[r²SCAN+D4, averaged at 300 K] Hg3Br2 [C2/m]: direction-averaged hole mass = 0.56 mₑ